At the r2SCAN+D3(BJ) level, a neutral silver-site vacancy in NaAg3S2 (Fd-3m) (24-atom supercell, referenced to the pure elements) (remark: doubtful: it includes the strain energy of another functional's geometry) shows an E_form of 0.98 eV.

According to r2SCAN+SOC, neutral xenon in an interstitial position in Sr2IrCu3Ga4 (P-4m2) (30-atom supercell, referenced to the pure elements) (remark: doubtful: it includes the strain energy of another functional's geometry) has an E_form of 5.69 eV.

At the r²SCAN level, a neutral cerium-site vacancy (20-fold site) in CeNiB4 (I4/mmm) (24-atom supercell, referenced to the pure elements) shows an E_form of 5.91 eV.

According to r2SCAN+D3(BJ)-ATM, a neutral indium-site vacancy (site 5 of 7) in In7N2PAs4 (Imm2) (28-atom supercell, referenced to the pure elements) has an E_form of 3.87 eV.

According to PET-MAD-S 1.6 (machine-learned potential), a neutral carbon-site vacancy (site 5 of 5) in ordered Ta0.5Nb0.5C (P-1) (32-atom supercell, referenced to the pure elements) has an E_form of 0.41 eV.

According to HSE06, a neutral gallium-site vacancy in Zr10Ga3Sb3 (P-62m) (32-atom supercell, referenced to the pure elements) (remark: doubtful: it includes the strain energy of another functional's geometry) has an E_form of 4.08 eV.

At the HSE06 level, a neutral rhodium-site vacancy in RhNi (I4_1/amd) (Rh-rich environment, 36 atoms per supercell) (remark: doubtful: it includes the strain energy of another functional's geometry) shows an E_form of 1.96 eV.

At the MS1 level, a neutral Te interstitial in TiMo3S6Te2 (P1) (24-atom cell, from the pure elements) (remark: doubtful: it includes the strain energy of another functional's geometry) shows an E_form of 3.24 eV.

At the HSE06 level, neutral interstitial cesium in Cs2SeS2 (Cmc2_1) (40-atom supercell, referenced to the pure elements) (remark: doubtful: it includes the strain energy of another functional's geometry) shows an E_form of 1.34 eV.

According to PET-OMat-S (machine-learned potential), a neutral magnesium-site vacancy (14-fold site) in Mg8LaAg4 (I4/mmm) (52-atom supercell, referenced to the pure elements) has an E_form of 1.03 eV.

At the r²SCAN level, a neutral indium-on-rhodium antisite in Zr2Rh2In (P4/mbm) (30-atom supercell, referenced to the pure elements) (remark: doubtful) shows an E_form of 1.33 eV.

At the HSE06 level, neutral interstitial lead in Zr5Pb3Se (P6_3/mcm) (36-atom supercell, referenced to the pure elements) (remark: doubtful: it includes the strain energy of another functional's geometry) shows an E_form of 6.01 eV.

At the HSE06 level, a neutral indium-on-silver antisite (site 3 of 10) in Ag10In3SnSb2 (Pm) (32-atom supercell, referenced to the pure elements) (remark: doubtful: it includes the strain energy of another functional's geometry) shows an E_form of 0.38 eV.

According to GGA-PBEsol, a neutral copper-site vacancy (site 2 of 2) in Ni3Cu4 (I4/mmm) (Ni-rich environment, 35 atoms per supercell) has an E_form of 1.54 eV.

According to r2SCAN+D4, a neutral Te vacancy (site 2 of 5) in CdHgZn3Te5 (Cm) (30-atom cell, from the pure elements) (remark: doubtful: the cell, or its vacuum, may be too small for this result) has an E_form of 1.95 eV.

According to HSE06, a neutral gallium-site vacancy in PtPdAgGa (P4mm) (32-atom supercell, referenced to the pure elements) (remark: doubtful: it includes the strain energy of another functional's geometry) has an E_form of 2.03 eV.